{"compound": "Mo(110), with half a layer of O in threefold hollows (2×1)", "system": "surface Mo atom (bonded to 2 O and 10 Mo, and to Cl of the adsorbate; 1.1 Å below the adsorbate-free surface's top heavy atom; one of 2 alike) beside the adsorbed product of the step HfCl4 → HfCl3* + Cl*, coverage 0.89 per nm²", "method": "r2SCAN+rVV10", "remark": "the product may have lower forms", "smallest bond length d(Mo–O) [Å]": 2.03, "longest Mo-O bond distance [Å]": 2.08, "minimum Mo–Mo bond length [Å]": 2.60, "max. Mo-Mo bond distance [Å]": 3.20, "substrate–adsorbate bond distance d(Mo–Cl) [Å]": 2.86}